Calculated properties

r2SCAN+rVV10 gives Mg3Y2Au2 (space group Cmmm) a formation enthalpy of -0.5 eV/atom.

SevenNet-0 (machine-learned potential) predicts that Ti3NSe (space group Cmcm, no. 63) has a formation enthalpy of -1.3 eV/atom.

SCAN gives Sc4BiTe2Se (space group I4/mmm, no. 139) (remark: doubtful: it includes the strain energy of another functional's geometry) a formation enthalpy of -1.2 eV/atom.

GAM gives Rh3Ga2Al2 (space group R-3m, no. 166) (remark: doubtful: it includes the strain energy of another functional's geometry) a formation enthalpy of -0.7 eV/atom.

r2SCAN+D3(BJ) gives SrMgBiI (space group R-3m, no. 166) a formation enthalpy of -1.3 eV/atom.

DFT-HSE06 gives Ca2Cu2PAs (space group P-6m2) (remark: doubtful: it includes the strain energy of another functional's geometry) a formation enthalpy of -0.9 eV/atom.

DFT-r2SCAN predicts that CoPt2Si3 (space group P2_1/m, no. 11) has a formation enthalpy of -0.5 eV/atom.

DFT-r2SCAN gives Mg3SbAs5 (space group Cc) a formation enthalpy of -0.3 eV/atom.

DFT-r2SCAN predicts that VB2F8 (space group C2/m, no. 12) (remark: doubtful: it includes the strain energy of another functional's geometry) has a formation enthalpy of -3.0 eV/atom.

AM05 predicts that Zr6B3N2 (space group C2/m, no. 12) (remark: doubtful: it includes the strain energy of another functional's geometry) has a formation enthalpy of -1.0 eV/atom.

rVV10 gives monoclinic VTe2 (space group C2/m, no. 12) a formation enthalpy of -0.2 eV/atom.

vdW-DF2 predicts that CuBi3O6 (space group P2/m, no. 10) (remark: doubtful: it includes the strain energy of another functional's geometry) has a formation enthalpy of -1.0 eV/atom.

DFT-HSE06 gives HfCuGe2 (space group P4/nmm, no. 129) (remark: doubtful: it includes the strain energy of another functional's geometry) a formation enthalpy of -0.4 eV/atom.

DFT-HSE06 predicts that C54 TiGe2 (space group Fddd, no. 70) (remark: doubtful: it includes the strain energy of another functional's geometry) has a formation enthalpy of -0.4 eV/atom.

DFT-PBEsol gives Sc7SnGeTe2 (space group Cm) a formation enthalpy of -0.8 eV/atom.

MACE-MPA-0 (machine-learned potential) predicts that Ba2IrRh3Ga10 (space group Cm, no. 8) has a formation enthalpy of -0.5 eV/atom.

N12 predicts that CoMoP2 (space group P6_3/mmc, no. 194) (remark: doubtful: it includes the strain energy of another functional's geometry) has a formation enthalpy of -0.9 eV/atom.

rVV10 gives a two-dimensional crystal of CoS2O6F2 (space group P-3, no. 147) (thickness 1 layer) a formation enthalpy of -1.4 eV/atom.

optB88-vdW predicts that TaNb2Mo3 (space group Amm2, no. 38) (remark: doubtful: it includes the strain energy of another functional's geometry) has a formation enthalpy of -0.1 eV/atom.

rev-vdW-DF2 predicts that ZrSn2Se6 (space group P-31c, no. 163) has a formation enthalpy of -0.6 eV/atom.

optPBE-vdW gives Ta2NbMo9 (space group Immm, no. 71) a formation enthalpy of -0.1 eV/atom.

r2SCAN+rVV10 gives Sr2Ca2SbBiO (space group I4mm, no. 107) a formation enthalpy of -1.9 eV/atom.

DFT-PBEsol gives Pd3AgZn (space group C2/m) a formation enthalpy of -0.3 eV/atom.

DFT-PBEsol predicts that Sn3Te2S2 (space group C2/m, no. 12) has a formation enthalpy of -0.3 eV/atom.